Simulation summary

compound & symmetry & case & functional & remark & result \\
\hline
thermal ALD of Ir on Ir(111) using Ir(Me-amd)(CO)$_{2}$ and H$_{2}$O & - & doses: 10 Pa for 2 s then 100 Pa for 10 s, with 5 s purges, Me-amd: N,N'-dimethylacetamidinate & a mean-field microkinetic model on RPBE//rev-vdW-DF2 (worse than guessing on published processes) & this model missed its lab check; the model has no sink for the precursor's carbon, so any that stays limits growth; unlimited, CVD-like growth from an endless supply of gas, with solid C favoured; not yet steady & net Ir deposition per ALD cycle at 200 °C 0.22 atoms/nm² \\
monoclinic hafnium(IV) oxide & P2$_{1}$/c & Si$_{\mathrm{Hf}}$–O$_{\mathrm{i}}$, charge -2, at a 3-fold site of O, C1 symmetry, local vibrational mode: the 2nd highest of 3 & HSE06 at r2SCAN's lattice & its lab check passed, but had no case like this & harmonic vibrational wavenumber 909 cm^-1 \\